Crystal, Symmetry, Case, Functional, Remark, Result
BaMg2AgAl, I4mm, -, vdW-DF, doubtful: it relaxed to a cell whose proportions differ from the given one's by over 8%, volume 28.4 Å³ per atom
orthorhombic W2CoNi, Pmm2, keeping the W2RuNi lattice, SevenNet-l3i5 (machine-learned potential), -, lowest optical phonon at the zone centre (negative if imaginary) -53.82 cm⁻¹